DFT results

| Crystal | Space group | System | Functional | Result |
|---|---|---|---|---|
| Zr2Co2Li | Immm | -2% uniaxial deformation along [010] | PET-OMat-S (machine-learned potential) | strain energy per atom 2.056 meV/atom; longitudinal stress in uniaxial tension (+) or compression (−) -2.139 GPa |
| SrGeF | R-3m | - | GGA-PBEsol | formation enthalpy -2.20 eV atom⁻¹ |
| Ti8MoWRh6 | I4/mmm | - | GGA-PBEsol | DOS within ~0.4 eV of EF 0.924 states/eV per atom |
| Cr2P2O7 | C2/m | - | LDA | largest atomic spin magnetic moment 3.704 μB |
| IrSbS | P21/c | - | TM | me* 0.74 mₑ |
| Ru5CoNi2 | I4/mmm | external pressure of 16 GPa | PBEsol+DMFT | maximum long-time d-shell magnetic moment in the paramagnetic phase 0.845 μB; largest instantaneous d-shell moment m_inst 1.648 μB; mass enhancement m*/m 1.717 |
| Hf4WSe5Te5 | P3m1 | - | vdW-DF | calculated Eg 0.00 eV |
| NbCrPt6 | P-6m2 | - | HISS | DOS within ~0.2 eV of EF 0.423 states/eV per atom; degree of spin polarisation around EF -13.56 %; largest atomic spin magnetic moment 3.530 μB |